a-InGaZnO4 (low density, 5.53 g/cc), O atom (bonded to 1 In, 1 Ga and 2 Zn; 2.51 Å from the defect) at an O vacancy holding one H (charge +1; as H on metal; the missing O was bonded to 2 In, 1 Ga and 1 Zn; nearest metals Ga at 1.7 Å, Zn at 2.0 Å, In at 2.6 Å, In at 2.9 Å and Ga at 3.2 Å) by DFT (r2SCAN) (remark: such values missed their lab check; a learned potential made the glass) -> oxygen-17 quadrupolar coupling C_Q -3.33 MHz, electric field gradient asymmetry parameter 0.84